First-principles data

Compound; Space group; System; experimental value; Functional; Remark; Result
tetragonal lead dioxide; I4₁/amd, No. 141; +3% biaxial strain in the (100) plane, other dimensions held; unstrained PbO2 (β, P42/mnm): optical gap 1.7 eV; HSEsol; doubtful; theoretical energy gap 0.52 eV
tetragonal dimolybdenum boride; -; -3% biaxial strain in the (100) plane; -; MACE-MPA-0 (machine-learned potential); -; "ΔE vs. the undeformed cell 38.52 meV per atom; direction-averaged in-plane stress σ_ip (positive for tension) -18.52 GPa"
NbCo2Ir; Fm-3m; -; -; WC; -; net magnetic moment μ 0.53 μ_B/atom
monoclinic SnWO₅; C2, No. 5; +3% uniaxial strain along [010]; -; MACE-MPA-0 (machine-learned potential); -; atomic volume 12.6 Å³/atom
In2O3; Cmc21; -3% biaxial strain in the (001) plane; unstrained In2O3 (bixbyite, Ia-3): band gap 2.9 eV; GW (G0W0 from HSE06); -; theoretical lowest direct band-gap energy E_dir 3.525 eV
orthorhombic Ti₆Co₅Fe; Immm, No. 71; -; -; MACE-MPA-0 (machine-learned potential); without LO-TO splitting; highest phonon wavenumber at q = 0 (without LO–TO splitting) 301 cm^-1
trigonal CsRbPdSi₂; P3m1, No. 156; -; -; vdW-DF-C09; -; atomic volume 40.7 Å³/atom
tetragonal Ba₂RuCdN; P4/mmm, No. 123; on the lattice of Ba2RuZnN; -; PBEsol; -; bulk modulus B 71 GPa
TaNbRh6; P4/mmm; -4.5% biaxial strain in the (001) plane; -; r2SCAN; -; "R at 589 nm 61.86 %; optical constant k at λ = 589 nm 4.044; n at 193 nm 0.872; optical constant k at λ = 193 nm 2.603"
cubic KPbTa₂O₆; Fm3̄m, No. 225; -; -; vdW-DF3-opt1; -; atomic volume 12.9 Å³/atom
Hf3MnPd12; P4/mmm; -; -; HISS; -; theoretical energy gap 0.00 eV
monoclinic AlNi; C2/m, No. 12; -; -; SG4; -; electronic density of states near the Fermi level (within about 0.2 eV) 0.403 states/eV per atom
tetragonal Sc₄RuAg₃; P4/mmm, No. 123; -; -; PET-OMat-S (machine-learned potential); -; atomic volume 19.3 Å³/atom
molybdenum ditelluride; -; sheet, +1.6% biaxial strain in its plane; -; AM05; -; theoretical energy gap 0.00 eV
Ag2CdSiSe4; I-42m; -; -; r2SCAN; without LO-TO splitting; highest phonon wavenumber at q = 0 (without LO–TO splitting) 408 cm^-1
wolframite-type nickel tungstate; -; -; -; PBEsol; doubtful; hole conductivity effective mass (directional harmonic mean) 1.594 m_e